Formula	Symmetry	Theory	Computed E_gap [eV]
C₁₂H₂AgCl₂N₄	P2/c	DFT-HSE06	0.0
ZnIn₂GeO₆	R3	DFT-HSE06	3.2